{"formula": "Cl_Si at the CSL interface between B20-type CoSi(001) and Ru(0001)", "case": "one solute per 0.96 nm² of interface, lattice-matched at 5:15 surface cells with a 11.6° twist, mismatch strain of 2.5% and -1.4% taken up by Ru", "xc": "DFT-r2SCAN", "remark": "not checked against measurements; an idealized interface, with no sites tried inside the Ru; r2SCAN probably overstates its magnetism; may not be fully relaxed; the host has moments that may be an artifact; the interface was relaxed in a higher electronic state; the conductor would break within itself first", "energy to segregate from a substitutional site in bulk CoSi to the Ru fracture surface (negative if bound) [eV]": -5.34}